* ZnTi6N4 [Cmcm, no. 63], interstitial C (C(i)): r2SCAN meta-GGA Eb of one added C atom -1.24 eV, relaxation volume of one C interstitial 10.1 Å3, change in total magnetic moment of the cell on adding one C atom 0.00 Bohr magnetons
* Pt2Au [P-3m1, no. 164], interstitial C (C(i)): r2SCAN meta-GGA Eb of one added C atom -1.09 eV, relaxation volume of one C interstitial 11.8 Å3, change in total magnetic moment of the cell on adding one C atom 0.00 Bohr magnetons
* Zn3Te2Se [Cc, no. 9], interstitial C (C(i)): r²SCAN+rVV10 Eb of one added C atom -5.02 eV, relaxation volume of one C interstitial 16.9 Å3, change in total magnetic moment of the cell on adding one C atom 2 Bohr magnetons
* MnP-type IrSi [Pnma], interstitial C: r2SCAN meta-GGA Eb of one added C atom -2.28 eV, relaxation volume of one C interstitial 13.0 Å3, change in total magnetic moment of the cell on adding one C atom 0.00 Bohr magnetons
* NdPdP [P63/mmc], interstitial C: r2SCAN meta-GGA (remark: 4f moments left out) Eb of one added C atom -2.23 eV, relaxation volume of one C interstitial 6.5 Å3, change in total magnetic moment of the cell on adding one C atom 0.00 Bohr magnetons
* V3SiC2 [P6_3/mmc, no. 194], interstitial C (C(i)): r2SCAN meta-GGA Eb of one added C atom -0.73 eV, relaxation volume of one C interstitial 7.0 Å3, change in total magnetic moment of the cell on adding one C atom 0.00 Bohr magnetons
* Ti8GaC4 [I4/m, no. 87], interstitial C (C(i)): DFT (PBEsol) Eb of one added C atom 0.99 eV, relaxation volume of one C interstitial 3.0 Å3, change in total magnetic moment of the cell on adding one C atom 0.00 Bohr magnetons
* Co7NiSi16 [Fm-3m, no. 225], interstitial C (C(i)): r2SCAN meta-GGA (remark: with one Co atom pushed out of its site, with the framework broken) Eb of one added C atom -3.10 eV
* titanium orthosilicate (TiSiO4) [F-43m, no. 216], interstitial C (C(i)): r2SCAN meta-GGA (remark: with the framework broken) Eb of one added C atom -4.02 eV
* Nb4N5 [I4/m, no. 87], interstitial C (C(i)): r2SCAN meta-GGA Eb of one added C atom -3.23 eV, relaxation volume of one C interstitial 5.5 Å3, change in total magnetic moment of the cell on adding one C atom 0.00 Bohr magnetons
* GaTi4N3 [P6_3/mmc, no. 194], interstitial C (C(i)): DFT (PBEsol) Eb of one added C atom -2.34 eV, relaxation volume of one C interstitial 5.5 Å3, change in total magnetic moment of the cell on adding one C atom 0.00 Bohr magnetons
* Co3Ni2 [R-3m, no. 166], interstitial C (C(i)): r2SCAN meta-GGA Eb of one added C atom -1.03 eV, relaxation volume of one C interstitial 7.7 Å3, change in total magnetic moment of the cell on adding one C atom -1.85 Bohr magnetons
* MnFe2Sn3 [Cmmm], interstitial C: r2SCAN meta-GGA Eb of one added C atom -3.17 eV, relaxation volume of one C interstitial 23.3 Å3, change in total magnetic moment of the cell on adding one C atom 0.32 Bohr magnetons
* Nb3AlC [Cmcm, no. 63], interstitial C (C(i)): r2SCAN meta-GGA Eb of one added C atom -0.51 eV, relaxation volume of one C interstitial 7.7 Å3, change in total magnetic moment of the cell on adding one C atom 0.00 Bohr magnetons
* rutile titanium dioxide, interstitial C (C(i)): r2SCAN meta-GGA (remark: may include the filling of a band, with the framework broken) Eb of one added C atom -4.79 eV
* Cu13Ge2 [P-1, no. 2], interstitial C (C(i)): r2SCAN meta-GGA Eb of one added C atom -2.54 eV, relaxation volume of one C interstitial 9.1 Å3, change in total magnetic moment of the cell on adding one C atom 0.00 Bohr magnetons
* Hf3Zn3N [Fd-3m, no. 227], interstitial C (C(i)): r2SCAN meta-GGA Eb of one added C atom 1.73 eV, relaxation volume of one C interstitial 5.3 Å3, change in total magnetic moment of the cell on adding one C atom 2.44 Bohr magnetons
* Zr6P2O [C2/m, no. 12], interstitial C (C(i)): r2SCAN meta-GGA Eb of one added C atom 2.25 eV, relaxation volume of one C interstitial 4.0 Å3, change in total magnetic moment of the cell on adding one C atom 0.00 Bohr magnetons
* NaPrSe2 [R-3m], interstitial C: r²SCAN+rVV10 (remark: 4f moments left out) Eb of one added C atom -4.60 eV, relaxation volume of one C interstitial 13.8 Å3, change in total magnetic moment of the cell on adding one C atom 2 Bohr magnetons
* Ni7PtSi8 [P-1, no. 2], interstitial C (C(i)): r2SCAN meta-GGA Eb of one added C atom -2.84 eV, relaxation volume of one C interstitial 8.3 Å3, change in total magnetic moment of the cell on adding one C atom 0.00 Bohr magnetons
* Sm2TmSi2 [P4/mbm, no. 127], interstitial C (C(i)): r2SCAN meta-GGA (remark: 4f moments left out) Eb of one added C atom 0.71 eV, relaxation volume of one C interstitial 7.2 Å3, change in total magnetic moment of the cell on adding one C atom -0.74 Bohr magnetons
* TaW7 [P4/mmm, no. 123], interstitial C (C(i)): r2SCAN meta-GGA Eb of one added C atom -1.16 eV, relaxation volume of one C interstitial 9.7 Å3, change in total magnetic moment of the cell on adding one C atom 0.00 Bohr magnetons
* TiGeSi [C2/c, no. 15], interstitial C (C(i)): r2SCAN meta-GGA Eb of one added C atom -2.68 eV, relaxation volume of one C interstitial 7.1 Å3, change in total magnetic moment of the cell on adding one C atom 0.00 Bohr magnetons
* Sc3RhO [Cmcm, no. 63], interstitial C (C(i)): r2SCAN meta-GGA Eb of one added C atom -0.13 eV, relaxation volume of one C interstitial 6.2 Å3, change in total magnetic moment of the cell on adding one C atom 0.00 Bohr magnetons